Simulation summary

InGa3B4As6Sb2 (#1) by r2SCAN+D3(BJ) (remark: doubtful: it includes the strain energy of another functional's geometry) -> energy of mixing from In2B2As3Sb and Ga2B2As3Sb in the Cm structure 0.584 meV/atom